{"formula": "NiAs-type MgSe", "sg": "#194", "case": "(10-10) face, 10.0-Å-thick slab", "xc": "LDA", "remark": "doubtful: it includes the strain energy of another functional's geometry", "γ_surf [J/m^2]": 0.8}
{"formula": "orthorhombic TlF", "sg": "#59", "case": "(010) face, 8.9-Å-thick slab", "xc": "r²SCAN", "γ_surf [J/m^2]": 0.2}
{"formula": "rhombohedral Sc4HfAl2", "sg": "#166", "case": "(0001) face, 7.3-Å-thick slab", "xc": "MS1", "remark": "doubtful: it includes the strain energy of another functional's geometry", "γ_surf [J/m^2]": 1.2}
{"formula": "orthorhombic InTaO4", "sg": "#65", "case": "(100) face, 16.9-Å-thick slab", "xc": "HSE", "γ_surf [J/m^2]": 2.2}
{"formula": "ScHf4N4", "sg": "I4/m", "case": "(001) surface, 6.7 Å film", "xc": "PET-OMat-S (machine-learned potential)", "γ_surf [J/m^2]": 1.4}
{"formula": "tetragonal Au8Sb", "sg": "#139", "case": "(110) face, 12.6-Å-thick slab", "xc": "HSE", "remark": "doubtful: it includes the strain energy of another functional's geometry", "γ_surf [J/m^2]": 1.0}
{"formula": "rhombohedral IrCo2AgAl4", "sg": "#166", "case": "(11-20) face, 4.2-Å-thick slab", "xc": "SevenNet-l3i5 (machine-learned potential)", "γ_surf [J/m^2]": 1.5}
{"formula": "tetragonal ScZr2Ni2", "sg": "#127", "case": "(101) face, 10.4-Å-thick slab", "xc": "r²SCAN", "γ_surf [J/m^2]": 1.8}
{"formula": "orthorhombic Rb2PdN2O4Cl2", "sg": "#64", "case": "(100) face, 7.6-Å-thick slab", "xc": "r2SCAN+SOC", "remark": "doubtful: it includes the strain energy of another functional's geometry", "γ_surf [J/m^2]": 0.1}
{"formula": "orthorhombic MgScZn3", "sg": "#63", "case": "(001) face, 4.3-Å-thick slab", "xc": "HSE", "remark": "doubtful: it includes the strain energy of another functional's geometry", "γ_surf [J/m^2]": 1.2}
{"formula": "tetragonal BaNiZnAs2", "sg": "#119", "case": "(100) face, 4.1-Å-thick slab", "xc": "SevenNet-l3i5 (machine-learned potential)", "γ_surf [J/m^2]": 0.4}
{"formula": "cubic Pd4Al", "sg": "#198", "case": "(001) face, 6.6-Å-thick slab", "xc": "LDA", "remark": "doubtful: it includes the strain energy of another functional's geometry", "γ_surf [J/m^2]": 2.1}
{"formula": "Cd5STe4", "sg": "Imm2", "case": "(100) surface, 4.5 Å film", "xc": "HSE", "γ_surf [J/m^2]": 0.2}
{"formula": "tetragonal BaIrNiAs2", "sg": "#119", "case": "(100) face, 4.0-Å-thick slab", "xc": "r2SCAN+rVV10", "γ_surf [J/m^2]": 1.0}
{"formula": "orthorhombic AlBP2", "sg": "#31", "case": "(100) face, 15.5-Å-thick slab", "xc": "GGA-PBEsol", "γ_surf [J/m^2]": 0.5}
{"formula": "Hf2MoPd", "sg": "Fm-3m", "case": "(110) surface, 4.6 Å film", "xc": "PET-MAD-S 1.6 (machine-learned potential)", "γ_surf [J/m^2]": 2.3}